First-principles data

The Cᵢ-Cᵢ associate in diamond (carbon) (charge +1, spin 1/2, about C2h symmetry, nucleus: C with 4 C at 1.33 to 1.54 Å, 1.33 Å from the atom with the most spin, mean of 4 alike) was studied in DD-PBE0 on HSE06 geometries, where its isotropic ¹³C hyperfine coupling constant equals -10.2 MHz, its anisotropic ¹³C HFC A_aniso (A∥ = A_iso + 2A_aniso) equals -2.15 MHz and its Voronoi spin population of the atom equals 0.010 electrons. Within HSE06, the As_Si-O_C associate in 4H-silicon carbide (4H polytype, charge +2, spin 1/2, on the hexagonal site of C and the quasi-cubic site of Si, about Cs symmetry, nucleus: C with 4 Si at 1.87 to 1.89 Å, 4.64 Å from the atom with the most spin) is found to have an isotropic ¹³C hyperfine coupling constant of 12.2 MHz, an anisotropic ¹³C HFC A_aniso (A∥ = A_iso + 2A_aniso) of 2.37 MHz, a Voronoi spin population of the atom of 0.022 electrons, a s-projected spin magnetization within the atom's PAW sphere of 0.002 electrons and a p-orbital spin population in the atom's PAW sphere of 0.013 electrons.